DFT results

harmonic transition-state theory on r²SCAN+rVV10//rev-vdW-DF2 gives the reaction Mo(N(CH3)2)4* + O* → Mo(CH3NCH2)(N(CH3)2)3* + OH* on Mo(110) (remark: the same calculation in rev-vdW-DF2 missed its lab check on barriers) a lg(kf/s⁻¹) at 200 °C, site-normalised, unit coverages of 1.3, a lg(kf/s⁻¹) at 300 °C, site-normalised, unit coverages of 3.4, a lg(kf/s⁻¹) at 400 °C, site-normalised, unit coverages of 4.9 and a log10(k_rev/s⁻¹) at 300 °C, per site at unit coverages of 1.6.
r²SCAN predicts that a free-standing 0.5 nm thick (100) film of TaP (space group I41md) (3 atomic layers) (remark: this method missed its lab check on elements' work functions; magnetic here, unlike the bulk, perhaps spuriously) has a Φ of 4.82 eV.